Compound & Symmetry & Case & Theory & Remark & Substitution energy E_sub [eV] \\
\hline
Ra₂CaBi₂ & Cc & Sr-for-Ra substitution (Sr_Ra) (5-fold site), site fraction 1/12 & DFT-r2SCAN & - & 0.20 \\
BaAuAl₆ & P4/mmm & Sn-for-Al substitution (Sn_Al) (5-fold site), site fraction 1/24 & r²SCAN+SOC & - & -0.19 \\
A15 Mo₃Pt & - & W-for-Mo substitution (W_Mo), site fraction 1/24 & r²SCAN+SOC & doubtful: it includes the strain energy of another functional's geometry & 0.19 \\
MoP & P-6m2 & Ru substituting for Mo, 1 in 27 & DFT-r2SCAN & doubtful & 0.86 \\
wurtz-kesterite Li₂ZnGeSe₄ & - & Sb-for-Se substitution (Sb_Se) (site 3 of 4), site fraction 1/16 & DFT-r2SCAN & - & 2.37 \\
ZrNi₂Si₂ & I4/mmm & Ta-for-Zr substitution (Ta_Zr), site fraction 1/5 & r²SCAN+rVV10+SOC & - & 1.78 \\
CaLaGaSi & Amm2 & Ge-for-Si substitution (Ge_Si), site fraction 1/7 & DFT-r2SCAN & - & -0.33 \\
AlSnO₃ & P3̄1m & Cd-for-Al substitution (Cd_Al), site fraction 1/6 & r²SCAN+D3(BJ) & - & 8.24 \\
HfZrSn₂Se₈ & P3̄m1 & As-for-Se substitution (As_Se) (site 2 of 4), site fraction 1/24 & r²SCAN+D3(BJ) & doubtful & 1.85 \\
RuP₃ & P1̄ & Te-for-P substitution (Te_P) (site 4 of 6), site fraction 1/36 & DFT-r2SCAN & - & 3.08 \\
high-pressure clinoenstatite (MgSiO3) & C2/c & Ge substituting for Si, 1 in 12 & DFT-r2SCAN & - & 3.62 \\
Ru2PtCuAl2 & P4/mmm & Pd substituting for Pt, 1 in 4 & r²SCAN+SOC & - & 0.16 \\